First-principles data

MACE-MPA-0 (machine-learned potential) gives PtNiGe2(100) (Pmn21, #31) (3.6 Å thick film) an E_surf of 0.92 J m⁻². PBEsol predicts that the (100) surface of InGa2N3 (Cmc21) (9.9 Å film) has an E_surf of 1.75 J m⁻². SevenNet-l3i5 (machine-learned potential) predicts that ordered Zr0.5Ti0.5O2(100) (C2/m, #12) (10.3 Å thick film) has an E_surf of 1.04 J m⁻². PBE predicts that the (100) surface of Mg5CdO6 (C2/m) (4.6 Å film) has an E_surf of 2.31 J m⁻². PET-OMat-S (machine-learned potential) gives AuInSeTe(11-20) (R3m, #160) (6.8 Å thick film) an E_surf of 0.16 J m⁻². In experiments on Si3N4 (phase not stated), the mean surface energy is 1.8 J/m² (clean powder). PET-OMAD-S (machine-learned potential) predicts that β-Si3N4(0001) (7.3 Å thick film) has an E_surf of 2.83 J m⁻². LAK gives IrSbS(100) (Pmn21, #31) (5.8 Å thick film) (remark: doubtful: it includes the strain energy of another functional's geometry) an E_surf of 1.32 J m⁻². PBE gives Cu2Sb-type MnAlGe(100) (P4/nmm, #129) (7.7 Å thick film) (remark: doubtful: it includes the strain energy of another functional's geometry) an E_surf of 1.39 J m⁻². PET-OMat-S (machine-learned potential) gives the (100) surface of TiVO4 (Cmmm) (13.0 Å film) an E_surf of 0.28 J m⁻². SevenNet-0 (machine-learned potential) gives CdZn2Te3(11-20) (P3m1, #156) (4.3 Å thick film) an E_surf of 0.13 J m⁻². optB86b-vdW gives the (110) surface of MnFePtCo (P4mm) (8.0 Å film) (remark: doubtful: it includes the strain energy of another functional's geometry) an E_surf of 2.34 J m⁻². EAM (force field) predicts that the (11-20) surface of FePd (R-3m) (5.4 Å film) has an E_surf of 1.82 J m⁻². SevenNet-0 (machine-learned potential) gives the (001) surface of alpha-cristobalite GeO2 (P41212) (9.1 Å film) an E_surf of 1.35 J m⁻². PBEsol predicts that ordered Ge0.5Si0.5O2(100) (Pmn21, #31) (8.3 Å thick film) has an E_surf of 2.32 J m⁻². PBE predicts that ZrGe2(001) (Cmcm, #63) (3.8 Å thick film) (remark: doubtful: it includes the strain energy of another functional's geometry) has an E_surf of 1.25 J m⁻². PBE predicts that gamma''-Ni3Nb(100) (I4/mmm, #139) (3.6 Å thick film) has an E_surf of 2.52 J m⁻². PBE predicts that TiCr2Si6(001) (C222, #21) (19.0 Å thick film) (remark: doubtful) has an E_surf of 1.92 J m⁻². LDA predicts that Zn3SSe2(100) (Cmc21, #36) (17.6 Å thick film) (remark: doubtful: it includes the strain energy of another functional's geometry) has an E_surf of 0.50 J m⁻². PBE gives ordered PbS0.5Se0.5(11-20) (R-3m, #166) (8.5 Å thick film) (remark: doubtful: it includes the strain energy of another functional's geometry) an E_surf of 0.23 J m⁻². SevenNet-0 (machine-learned potential) predicts that beta-NiMn(110) (12.2 Å thick film) has an E_surf of 1.46 J m⁻². PBE predicts that the (100) surface of AuGa (Pnma) (6.2 Å film) has an E_surf of 0.69 J m⁻². WC predicts that the (0001) surface of Pt2Rh (P-3m1) (6.8 Å film) (remark: doubtful: it includes the strain energy of another functional's geometry) has an E_surf of 1.93 J m⁻². SevenNet-l3i5 (machine-learned potential) predicts that MoP2(100) (C2/m, #12) (11.2 Å thick film) has an E_surf of 1.36 J m⁻². LDA gives the (110) surface of Heusler TiRu2Al (Fm-3m) (17.0 Å film) (remark: doubtful: it includes the strain energy of another functional's geometry) an E_surf of 2.66 J m⁻².